SiFCH$_3$ on Si-terminated NbSi$_2$(10$\bar{1}$2) by rev-vdW-DF2 (remark: this method missed its lab check) → formation energy w.r.t. CH$_4$(g) + SiH$_4$(g) + HF(g) + H$_2$(g) -1.49 eV
atomic N adsorbed on Ru(0001) by r²SCAN+rVV10//rev-vdW-DF2 (remark: the same calculation in rev-vdW-DF2 missed its lab check) → E$_{form}$ using NH$_3$ gas and H$_2$ gas as references -0.38 eV
SiCl$_3$ on Si-terminated NiSi$_2$(111) by r²SCAN+rVV10//rev-vdW-DF2 (remark: the same calculation in rev-vdW-DF2 missed its lab check) → ΔE$_{form}$ with HCl, SiH$_4$ and H$_2$ gases as the energy reference -3.50 eV
CH2NH2 adsorbed on N-terminated ε-TaN(10-11) by optB88-vdW//rev-vdW-DF2 (remark: the same calculation in rev-vdW-DF2 missed its lab check) → ΔE$_{form}$ with CH$_4$, NH$_3$ and H$_2$ gases as the energy reference -0.63 eV
interstitial oxygen in amorphous indium gallium oxide (In:Ga = 1:5), at a site where it rests at charge 0 as a peroxide ion, with O bonded to Ga at 1.89 Å, In at 2.19 Å, and O bonded to Ga at 1.92 Å, Ga at 1.99 Å, Fermi level at the conduction band minimum, against ½O2 by HSE06 (relaxed in HSE06) (remark: a learned potential made the glass; not checked against measurements, and a related check on crystals missed; one site in one model; a lower form of another sort isn't counted) → E$_{form}$, charge state -1 0.07 eV
RhO(EtCp) adsorbed on Rh(211) by optB88-vdW//rev-vdW-DF2 (remark: the same calculation in rev-vdW-DF2 missed its lab check; a bond is so stretched that an adsorbate may be little more than its pieces) → ΔE$_{form}$ (ref. Rh(s), CH$_4$(g), H$_2$O(g), H$_2$(g)) 4.79 eV
fluorine interstitial (F_i) in a-In-Ga-Zn-O with In:Ga:Zn = 2:1:3, site occupied as fluoride at defect charge -1, F lying 1.95 and 1.96 Å from two Zn cations and 2.60 Å from one In, electron chemical potential at the CBM, ½F$_2$ reference state by DFT-HSE06 (remark: a learned potential made the glass; not checked against measurements; one site in one model) → E$_{form}$, charge state -1 -2.87 eV
Co(CO)$_3$ on the mixed aluminum/cobalt-terminated CoAl (110) surface by optB88-vdW//rev-vdW-DF2 (remark: the same calculation in rev-vdW-DF2 missed its lab check) → ΔE$_{form}$ (ref. Co(s), CH$_4$(g), H$_2$O(g), H$_2$(g)) 3.18 eV
MoHCp(CO)2 adsorbed on Mo(110) by r²SCAN+rVV10//rev-vdW-DF2 (remark: the same calculation in rev-vdW-DF2 missed its lab check; some starts fell apart, so it may be short-lived) → ΔE$_{form}$ (ref. Mo(s), CH$_4$(g), H$_2$O(g), H$_2$(g)) 5.30 eV
N-for-O substitution in amorphous Ga-Zn oxide with 1 Ga to every 1 Zn, E$_F$ at CBM, vs. ½N$_2$ and ½O$_2$, original O-site coordination: 1 Ga (1.89 Å) + 3 Zn (1.94, 1.97, 2.05 Å) by DFT-HSE06 (remark: a learned potential made the glass; not checked against measurements, and a related check on crystals missed; a single hole may be bound too weakly; one site in one model) → E$_{form}$, charge state 0 4.78 eV
hydrogen interstitial close to the amorphous Al$_2$O$_3$/amorphous InGaZn$_4$O$_7$ interface, site in a-InGaZn$_4$O$_7$ at 6.9 Å from interface no. 2, bound to 1 O in the +1 state and to 1 In plus 1 Zn in the -1 state, Fermi energy at the a-InGaZn$_4$O$_7$ valence band edge, vs. H$_2$ molecules by DFT-HSE06 (remark: one site in one model; includes a wider rearrangement of the stack; not checked against measurements) → E$_{form}$(q = +1) -3.12 eV
SiHCl on Si-terminated CoSi$_2$(111) by optB88-vdW//rev-vdW-DF2 (remark: the same calculation in rev-vdW-DF2 missed its lab check; some starts fell apart, so it may be short-lived) → ΔE$_{form}$ with SiH$_4$, HCl and H$_2$ gases as the energy reference -1.63 eV
Ti(NH$_3$)Cl on the mixed nitrogen/titanium-terminated TiN (100) surface by r²SCAN+rVV10//rev-vdW-DF2 (remark: the same calculation in rev-vdW-DF2 missed its lab check) → ΔE$_{form}$ (ref. Ti(s), HCl(g), NH$_3$(g), H$_2$(g)) -2.10 eV
Al(CH$_3$CH(CH$_3$)O)I adspecies on (110)-oriented, aluminum-terminated Al$_3$Ti by RPBE//rev-vdW-DF2 (remark: the same calculation in rev-vdW-DF2 missed its lab check) → formation energy (reference states: Al(s), CH$_4$(g), H$_2$O(g), HI(g), H$_2$(g)) -0.12 eV
O-site N dopant in a-InGaZnO$_4$ (3 K/ps quench), E$_F$ at CBM, vs. ½N$_2$ and ½O$_2$, original O-site coordination: 1 Ga (1.85 Å) + 3 Zn (2.03, 2.07, 2.09 Å) by HSE06 (relaxed in HSE06) (remark: a learned potential made the glass; not checked against measurements, and a related check on crystals missed; one site in one model; includes a lasting rearrangement of the glass) → E$_{form}$, charge state 0 4.68 eV
+2 charge state of a peroxide created by self-trapping of holes in a-In-Ga-O (In-to-Ga ratio of 1 to 1), in the few-Å vicinity of a VBM O atom, initially threefold coordinated (Ga 1.82 Å, Ga 1.88 Å, In 2.26 Å), electron chemical potential at the CBM, w.r.t. the pristine film by DFT-HSE06 (remark: a learned potential made the glass; not checked against measurements, and a related check on crystals missed; one site in one model) → E$_{form}$, charge state +2 3.75 eV
near-interface V_O at the 4H-SiC(1$\bar{1}$00)/SiO$_2$ interface, 1.2 Å into the amorphous SiO2 from interface 2, at a site bonded to 2 Si, Fermi level at the VBM of 4H-SiC, against O2 molecules by DFT-r2SCAN (remark: one site in one model; not checked against measurements) → E$_{form}$(q = +2) 6.48 eV, E$_{form}$(q = +1) 6.19 eV, E$_{form}$(q = 0) 5.96 eV
interstitial fluorine in amorphous indium zinc oxide (In:Zn = 2:1), site occupied as fluoride at defect charge -1, F bound 2.01 Å from Zn and 2.24 Å from In, electron chemical potential at the CBM, ½F$_2$ reference state by DD-PBE0 (remark: a learned potential made the glass; not checked against measurements; one site in one model) → E$_{form}$, charge state -1 -3.67 eV
CCC adsorbed on Si-terminated IrSi(011) (axes b < a < c) by optB88-vdW//rev-vdW-DF2 (remark: the same calculation in rev-vdW-DF2 missed its lab check) → E$_{form}$ using CH$_4$ gas and H$_2$ gas as references 6.38 eV
one F atom replacing one O atom in amorphous In-Ga-Zn oxide (In:Ga:Zn atomic ratio 1:3:2), E$_F$ = E$_C$, relative to ½F$_2$ and ½O$_2$, O site bonded in the pristine host to Ga at 1.86, 1.87 and 2.19 Å and In at 2.30 Å by HSE06 (relaxed in HSE06) (remark: a learned potential made the glass; not checked against measurements; one site in one model; the ion has left its site, so it's more like an interstitial near a neutral vacancy) → E$_{form}$, charge state -1 0.04 eV
interstitial fluorine in amorphous indium zinc oxide (In:Zn = 1:3), fluoride site in the -1 state, F bound to 3 Zn (2.03, 2.09, 2.26 Å), E$_F$ at the CB edge, vs. ½F$_2$ by HISS (remark: a learned potential made the glass; not checked against measurements; one site in one model) → E$_{form}$, charge state -1 -3.59 eV
SiH$_3$SiH$_2$ adsorbed on Si-terminated TiSi$_2$(111) (Strukturbericht C54) by r²SCAN+rVV10//rev-vdW-DF2 (remark: the same calculation in rev-vdW-DF2 missed its lab check) → E$_{form}$ using SiH$_4$ gas and H$_2$ gas as references -0.53 eV
surface-bound CH$_2$CHC on (10$\bar{1}$1)-oriented hexagonal MoSi$_2$ with silicon termination by optB88-vdW//rev-vdW-DF2 (remark: the same calculation in rev-vdW-DF2 missed its lab check) → E$_{form}$ using CH$_4$ gas and H$_2$ gas as references 2.98 eV
SiF$_2$CH$_3$ on the mixed nickel/silicon-terminated NiSi (111) surface by rev-vdW-DF2 (remark: this method missed its lab check) → formation energy w.r.t. CH$_4$(g) + SiH$_4$(g) + HF(g) + H$_2$(g) -3.27 eV
adsorbed Ir(CF$_3$C(O)CC(CF$_3$)O) on Ir(211) by optB88-vdW//rev-vdW-DF2 (remark: the same calculation in rev-vdW-DF2 missed its lab check) → formation energy (reference states: Ir(s), H$_2$O(g), CH$_4$(g), HF(g), H$_2$(g)) 8.42 eV
CCCC on Si-terminated TaSi$_2$(10$\bar{1}$2) by RPBE//rev-vdW-DF2 (remark: the same calculation in rev-vdW-DF2 missed its lab check) → E$_{form}$ using CH$_4$ gas and H$_2$ gas as references 6.93 eV
Al(C2H5)2Cp adsorbed on Al/Rh-terminated RhAl(110) by optB88-vdW//rev-vdW-DF2 (remark: the same calculation in rev-vdW-DF2 missed its lab check) → formation energy (against Al(C2H5)2Cp(g)) -2.34 eV, formation energy with Al(s), CH$_4$(g) and H$_2$(g) as reference states 6.08 eV
CHCCHCCH adsorbed on Al/Ir-terminated IrAl(110) by rev-vdW-DF2 (remark: this method missed its lab check) → E$_{form}$ using CH$_4$ gas and H$_2$ gas as references 6.26 eV
TiI2 adsorbed on the Si-terminated TiSi(210) surface (b < c < a) by optB88-vdW//rev-vdW-DF2 (remark: the same calculation in rev-vdW-DF2 missed its lab check) → formation energy with Ti(s), HI(g) and H$_2$(g) as reference states -4.15 eV
Al(CH3)Cp adsorbed on Al-terminated θ-CuAl2(001) by optB88-vdW//rev-vdW-DF2 (remark: the same calculation in rev-vdW-DF2 missed its lab check; a bond is so stretched that an adsorbate may be little more than its pieces) → formation energy with Al(s), CH$_4$(g) and H$_2$(g) as reference states 5.36 eV
interstitial H in amorphous Ga-Zn oxide (Ga:Zn = 5:1), mean over sites, Fermi level at the conduction band minimum, against ½H2 by HISS (remark: a learned potential made the glass; not checked against measurements) → E$_{form}$, charge state +1 0.38 eV, q = -1 formation energy (hydride-only data for q = -1) 0.21 eV
missing oxygen atom in amorphous In-Ga oxide with an In-to-Ga atomic ratio of 1:2, site average, E$_F$ at the conduction-band edge, referenced to ½O$_2$ by HSE06 (relaxed in HSE06) (remark: a learned potential made the glass; not checked against measurements; some of its traps are shallow in r2SCAN, and may ionise in a larger cell) → E$_{form}$, charge state 0 3.60 eV